| Formula | Symmetry | measured | Method | Formation enthalpy [eV atom⁻¹] |
|---|---|---|---|---|
| delafossite CuInO2 | R-3m | - | r2SCAN | -1.33 |
| CrB-type NbB | Cmcm | - | rev-vdW-DF2 | -0.80 |
| francisite (BiCu3O2(SeO3)2Cl) | - | - | r2SCAN+rVV10 | -0.97 |
| rock salt KBr | - | formation enthalpy -394 kJ/mol (298 K) | r2SCAN+D3 | -2.01 |
| greenockite (CdS) | - | formation enthalpy -0.7742 eV/atom (hexagonal, 298 K) | PBEsol | -0.63 |
| 211 MAX phase Ta2AlC | - | - | RPBE | -0.52 |
| corundum-type Co4Nb2O9 | - | - | B3LYP | -2.18 |
| awaruite (FeNi3) | - | - | MS2 | -0.10 |